Computed values

| formula | space group | system | method | result |
|---|---|---|---|---|
| LiRhS2 | #166 | temperature: 300, bands: hse06, carriers: holes, doping: 19 | perturbation theory (r²SCAN) | electronic permittivity, as AMSET was given it 10.9 |
| KSbS2 | C2/c | temperature: 300, bands: hse06, carriers: holes, doping: 19 | perturbation theory (r²SCAN) | electronic permittivity, as AMSET was given it 5.1 |
| SrAlGeH | #156 | temperature: 300, bands: hse06, carriers: holes, doping: 19 | perturbation theory (r²SCAN) | electronic permittivity, as AMSET was given it 11.4 |
| Cu3TaPdTe4 | P-43m | temperature: 300, bands: hse06, carriers: electrons, doping: 19 | perturbation theory (r²SCAN) | electronic permittivity, as AMSET was given it 12.3 |
| sulvanite-type Cu3TaTe4 | - | temperature: 300, bands: hse06, carriers: electrons, doping: 19 | perturbation theory (r²SCAN) | electronic permittivity, as AMSET was given it 8.4 |
| SrAgSb | P63/mmc | temperature: 600, bands: hse06, carriers: electrons, doping: 19 | perturbation theory (r²SCAN) | electronic permittivity, as AMSET was given it 12.9 |
| beta-TeO2 | Pbca | temperature: 300, bands: hse06, carriers: holes, doping: 19 | perturbation theory (r²SCAN) | electronic permittivity, as AMSET was given it 4.5 |
| LaInH6 | #148 | temperature: 300, bands: hse06, carriers: holes, doping: 19 | perturbation theory (r²SCAN) | electronic permittivity, as AMSET was given it 6.9 |
| Ba3Mg4Cd2As6 | #157 | temperature: 300, bands: hse06, carriers: electrons, doping: 19 | perturbation theory (r²SCAN) | electronic permittivity, as AMSET was given it 8.8 |
| Mg2PoI2 | R-3m | temperature: 300, bands: hse06, carriers: holes, doping: 19 | perturbation theory (r²SCAN) | electronic permittivity, as AMSET was given it 5.5 |
| SrH2 | #225 | temperature: 300, carriers: holes, doping: 19 | r2SCAN | electronic permittivity, as AMSET was given it 3.4 |
| ZnBe3Se4 | #121 | temperature: 300, bands: hse06, carriers: holes, doping: 19 | perturbation theory (r²SCAN) | electronic permittivity, as AMSET was given it 5.8 |
| HgBeGeSe4 | I-4 | - | r2SCAN | electronic permittivity, as AMSET was given it 8.2; holes' deformation potential 2.1 eV; peak figure of merit with holes at 300 K for an assumed lattice 0.13; mobility of holes at 300 K by AMSET along the second-best axis 63 cm²/(V s); share of polar phonons in the pure crystal's scattering of holes at 300 K 96 %; conductivity with 10¹⁹ holes per cm³ at 300 K by AMSET 125 S/cm |
| Ge2AsP3 | Pnma | temperature: 300, bands: hse06, carriers: holes, doping: 19 | perturbation theory (r²SCAN) | electronic permittivity, as AMSET was given it 9.6 |
| CuBe2BS4 | #7 | temperature: 300, carriers: holes, doping: 19 | r2SCAN | electronic permittivity, as AMSET was given it 6.1; static permittivity, as AMSET was given it 7.8; polar phonon's effective energy 74 meV; longitudinal modulus, as AMSET was given it 198 GPa |
| AgScSe2 | #166 | temperature: 600, bands: hse06, carriers: electrons, doping: 19 | perturbation theory (r²SCAN) | electronic permittivity, as AMSET was given it 9.3 |